DFT results

Task: estimate the HSE06 result for Al3 Ga4 In1 P8 in Pm (remark: doubtful: it includes the strain energy of another functional's geometry).
Answer: mixing energy relative to GaAlP2 and GaInP2 in the Pm structure 3.146 meV/atom